We ran r2SCAN+rVV10 on charge-compensated Al-doped tetragonal ZrO2 (P42/nmc) with Al on 12.5% of cation sites and vacancies on 3.12% of O sites (Zr28Al4O62 SQS supercell, one configuration, matched to the polar phase's (001) plane at +2% biaxial strain, own lowest-energy orientation) (remark: this method missed its lab check; the tetragonal cell is distorted, and is tetragonal only on average) and found that its energy relative to the monoclinic film is 23.0 meV per formula unit.